First-principles data

HfO2/SiO2 on Si(110), Si dangling bond (backed by three Si, a centre of the Pb family) near the interface, 0.6 Å into the Si from interface 4, the lower (110) face of Si against SiO2, total charge 0, reaction: Si• + H2 → Si-H + H by r2SCAN+rVV10 (remark: one path at one site in one model; the released atom ends up bonded, not free; the same calculation in HSE06 missed its lab check) → initial-state energy, E_IS, with the lone neutral dangling bond and H2 in the gas phase as the energy zero -0.07 eV, apparent reaction barrier measured from the isolated neutral dangling bond and gaseous H2 0.81 eV, final-state energy relative to the isolated neutral dangling bond and gas-phase H2 -0.03 eV